Simulation summary

We ran r2SCAN meta-GGA on Pd2 Si3 (P6$_3$/mmc, #194) and found that its E$_{form}$ is -0.27 eV/atom.
When Mo1 Re1 V2 (F-43m, #216) (constrained to the V$_2$MoCr lattice) is calculated with MS2, the DOS near E$_F$ (about ±0.2 eV) is 0.456 states/eV per atom and the average electron speed at the Fermi level is 6.122 10⁵ m/s.
When BaSc2Mg (Fm-3m) is calculated with vdW-DF3-opt2, the atomic volume is 28.4 Å3/atom.
When Al6P2AsSb3 (P3m1) is calculated with PET-OMat-S (machine-learned potential), the B$_0$ is 59 GPa.